At the PBEsol level, CuCrO2 (space group #12) (biaxially strained by +0.5% in the (001) plane) shows a distance from Cr to its farthest first-shell neighbor of 1.976 Å and a perpendicular strain ε⊥ along the (001) normal of -0.309 %.

At the PBEsol level, MnFe6Pt2Ni (space group #99) (remark: doubtful) shows a total magnetic moment per atom of 1.52 μB/atom.

At the WC level, FeCoNiPb (space group #216) shows an electronic DOS in a window of about ±0.2 eV centered on the Fermi energy of 1.273 states/eV per atom, a mean Fermi velocity ⟨vF⟩ of 2.030 10⁵ m/s, a spin polarization ratio near the Fermi energy of -66.39 % and a maximum local spin moment of 3.018 Bohr magnetons.

According to PET-OMat-S (machine-learned potential), Hf2Ti2VN5 (space group #139) has an E_f of -1.61 eV per atom.

At the PET-OMat-S (machine-learned potential) level, HCdOCl (space group #186) (ε = +2.4% along [11-20], all other strain components zero) shows a strain-induced change in total energy of 2.158 meV atom⁻¹ and a uniaxial stress σ (positive in tension) of 1.738 GPa.

According to PET-MAD-S 1.6 (machine-learned potential), InGaAl4N6 (space group #8) (biaxially strained by -1% in the (010) plane) has a cell volume per atom of 11.2 A^3/atom.

At the BLYP level, a free-standing 2D crystal of Mg2FeO6 shows an electronic DOS in a window of about ±0.2 eV centered on the Fermi energy of 0.587 states/eV per atom and a maximum local spin moment of 2.306 Bohr magnetons.

At the PBE level, CuBr (space group #205) (remark: doubtful: the gap is so narrow that the bands may be crossed or inverted) shows a computed band gap Eg of 0.10 eV. In the lab, CuBr (cubic, F-43m) shows a band gap of 2.94 eV (300 K, direct).